GGA-PBEsol predicts that Co$_{4}$HfZrSi$_{2}$Ge$_{2}$ [Amm2] has an average nearest-neighbor distance around Ge (CN = 5) of 2.307 Å. PBE0@PBE predicts that an isolated sheet of ordered SnS$_{1.5}$Se$_{0.5}$ [Pmc2$_{1}$] (number of layers: 2) has a calculated minimum vertical band gap of 2.371 eV. GGA-PBE gives a neutral Hf monovacancy (V$_{Hf}$) in HfZr$_{2}$N$_{3}$ [P-3m1] (calculated in a cell of 36 atoms) a mean outward NN displacement Δr around the defect of 0.116 Å and a displacement d$_{max}$ of the most displaced host atom of 0.117 Å. GGA-PBEsol gives the (0001) Cu$_{2}$Al$_{3}$ surface [P-3m1] (10.1 Å thick film) (remark: doubtful: it includes the strain energy of another functional's geometry) a surface energy γ of 1.39 J/m².